{"formula": "ordered MgTe₀.₅Se₀.₅", "sg": "P4/mmm", "case": "1/1 superlattice", "xc": "GLLB-SC", "conduction-band effective mass [m0]": 0.28}
{"formula": "Na₂LiMoF₆", "sg": "Fm3̄m", "xc": "HISS", "conduction-band effective mass [m0]": 0.61}
{"formula": "ScBN₂", "sg": "R3m", "xc": "r²SCAN", "remark": "doubtful", "conduction-band effective mass [m0]": 1.50}
{"formula": "KSnH", "sg": "Ama2", "xc": "MN15-L", "conduction-band effective mass [m0]": 0.44}
{"formula": "KMgZnBO3Cl2", "sg": "R3", "xc": "MS-B86bl", "conduction-band effective mass [m0]": 0.56}
{"formula": "BeCdSn2P4", "sg": "I-4", "xc": "r²SCAN", "remark": "doubtful", "conduction-band effective mass [m0]": 0.26}
{"formula": "aluminum arsenate", "sg": "Cmcm", "xc": "TASK", "conduction-band effective mass [m0]": 0.49}
{"formula": "Cs₄BeAs₂", "sg": "R3̄m", "xc": "r²SCAN", "conduction-band effective mass [m0]": 0.33}
{"formula": "ZrPtO4", "sg": "I41md", "xc": "vdW-DF-C09", "conduction-band effective mass [m0]": 1.05}
{"formula": "Sr2HgAs2", "sg": "Cmc21", "xc": "r²SCAN+D4+SOC", "conduction-band effective mass [m0]": 0.09}
{"formula": "Ba2HfPtO6", "sg": "Fm-3m", "xc": "LDA", "remark": "doubtful", "conduction-band effective mass [m0]": 0.47}
{"formula": "ordered BiSI₀.₇₅Cl₀.₂₅", "sg": "P3m1", "xc": "HSE06+D3(BJ)", "conduction-band effective mass [m0]": 0.80}